Simulation summary

the mean of r²SCAN and BEEF-vdW gives atomic oxygen on the Zr(0001) surface following a 10 L O$_{2}$ exposure at 450 K a differential adsorption energy ΔE$_{diff}$ of the last O adatoms of -5.84 eV and a mean adsorption energy of oxygen of -5.95 eV.

LDA (VASP, mesh ang: 32) gives a Σ27(115) grain boundary in Co with O in hole 1 a segregation energy per point defect of -0.36 eV and a grain boundary energy of 0.84 J m-2.

r²SCAN (VASP, on a learned potential's structure, mesh: 2) gives Si hopping along O-Si⁴⁺-O at a rough Si(001)/SiO2 interface (around 22: Si-O-Si 145° and 130°) a defect formation energy E$_{form}$, taking the atom in crystalline silicon as the reference of 4.76 eV.

kinetic Monte Carlo on the mean of r²SCAN and BEEF-vdW gives O adsorbed on monolayer Pt on Ru(0001) after exposure to 1 L of O$_{2}$ at 350 K an oxygen coverage θ$_{O}$ of 0.00 ML.

HSE06 (VASP, unrelaxed, k points: 2) gives the B impurity occupying Si site 2 in the amorphous Ti$_{0.50}$Si$_{0.50}$ contact film on Si (sample 3, neighbouring atoms: 4 Ti and 4 Si) an energy of segregation from the bulk of -1.14 eV and a ΔSBH for electrons of 0.04 eV.

r²SCAN (VASP, on a learned potential's structure, repeats: 2x2x1) predicts that the sulfur jump along Si(IV)-N-Si(IV) in -2.1%-strained amorphous SiO$_{2}$ (model B, across bridge 1, a 114° Si-O-Si bridge with O replaced by N) has an activation energy for migration of 0.58 eV.

r²SCAN (our DFT code, free layers: 2, k points: 12, layers: 4) predicts that O* on -2%-strained Nb_ML/Rh/Nb(110) has a ΔE$_{ads}$(O, 1/2 → 1 ML) of -4.12 eV.

r2SCAN gives a Σ3(112) grain boundary in Mo with O in hole 1, in a 2-fold cell a segregation energy per point defect of -1.58 eV, a grain boundary energy of -0.36 J m-2, a grain boundary excess volume of 0.313 Å and an area-specific resistance of 0.958 fΩ m².

r²SCAN (VASP, relaxed, arrangements: 3) predicts that a-SiO$_{2}$ model D with Na hopping by the O-Si(IV)-O route around site 18 (Si-O-Si = 116° and 148°) has a defect formation energy E$_{form}$, taking the atom in crystalline silicon as the reference of -2.07 eV.

HSE06 predicts that C migration along O-Si⁴⁺-O in amorphous SiO$_{2}$ under +0.2% strain (model B, around site 100, Si-O-Si angles 140° and 138°) has an activation energy for migration of 3.08 eV.

r2SCAN gives As for Si in the film (site 2, with 1 Ti, 2 Ge and 2 Si as neighbours) at a contact of amorphous Ti0.50(Si,Ge)0.50 on Si0.5Ge0.5, sample 15 a V$_{doped}$ − V$_{undoped}$ of 2.92 Å3, an energy remaining after the dopant is removed of 0.00053 eV and a magnitude of the residual volume change after removing the dopant of 0.53 Å3.

r²SCAN (VASP, hop ceiling: 0.16) gives atomic oxygen on the Co(0001) surface following a 100 L O$_{2}$ exposure at 250 K a differential adsorption energy ΔE$_{diff}$ of the last O adatoms of -1.60 eV and a mean adsorption energy of oxygen of -2.55 eV.

r²SCAN (our DFT code, four layers) gives O* on the Rh(111)-supported Pd monolayer with +1% applied strain a ΔE$_{ads}$(O, 1/2 → 1 ML) of 0.8 eV.

the mean of r²SCAN and BEEF-vdW predicts that an oxygen adlayer on a Tc(0001) slab strained by +5% has a ΔE$_{ads}$(O, 1/2 → 1 ML) of -2.97 eV and a surface–subsurface layer swap energy with adsorbed O of 0.00 eV per atom.

HSE06 gives Se hopping along Ge(for Si⁰)-Si¹⁺-O at a Si(110)/SiO2 interface, model C (entry 45: Si-Si 2.39 Å, Si-O-Si 141°) a defect formation energy E$_{form}$, taking the atom in crystalline silicon as the reference of 0.1 eV.

HSE06 (our DFT code, unrelaxed, k points: 2) predicts that the Ga_Si defect coordinated to 3 Co and 4 Si at site 2 in plane 1 of Si/a-Co$_{0.50}$Si$_{0.50}$ junction sample 1 has an energy of segregation from the bulk of -0.63 eV and a ΔSBH for electrons of 0.04 eV.